Zr<sub>3</sub>CuN (space group Cmcm) by r2SCAN meta-GGA → bulk elastic modulus 153 GPa
monoclinic NaSc8(NH)(NH2)3F20 (space group No. 6) by r2SCAN meta-GGA → bulk elastic modulus 33 GPa
KHf<sub>2</sub>TaN<sub>4</sub> (space group P6<sub>3</sub>mc) by r2SCAN meta-GGA → bulk elastic modulus 173 GPa
SrMgGe (space group Pnma) by r2SCAN meta-GGA → bulk elastic modulus 44 GPa